* Ni₂CaSiP [P4/nmm], (1 1 2) slab: RPBE energy of hydrogen adsorption with the revised Perdew–Burke–Ernzerhof (RPBE) functional -0.386 eV, adsorption energy of CO calculated with the RPBE functional -1.42 eV, RPBE adsorption energy of H relative to that of CO 1.03 eV
* alpha-FeSi₂, single copper impurity atom: DFT-r2SCAN Cu solution enthalpy 0.39 eV, solution energy of Cu referenced to its chemical potential at saturation 0.46 eV, relaxation volume of the Cu solute 1.0 Å³
* pyrochlore Sc₂Mn₂O₇: DFT-r2SCAN heat of formation -2.87 eV/atom
* TaSnSe₂ [P6̄m2], (0001) slab: RPBE adsorption energy of CO calculated with the RPBE functional -0.01 eV, adsorption energy of COOH calculated with the RPBE functional 0.16 eV, DFT-RPBE adsorption energy of CO relative to that of COOH -0.17 eV